DFT results

Within r²SCAN+rVV10 shifted to the HSE06 gap, monoclinic HfTeSe4 (P2/m) is found to have a refractive index extrapolated to infinite wavelength of 3.78, an electronic contribution to the dielectric constant of 14.3, an optical constant n at 589 nm of 4.96, an optical birefringence (λ → ∞) of 1.041, a birefringence value (Δn) at λ = 589 nm of 2.029 and a direct optical absorption onset E_onset at 1 μm⁻¹ of 1.38 eV.